Computed values

We ran r2SCAN+rVV10 on C₁₂H₁₄CoN₄O₄S₂ (P1̄) and found that its enthalpy of formation is -0.18 eV/atom.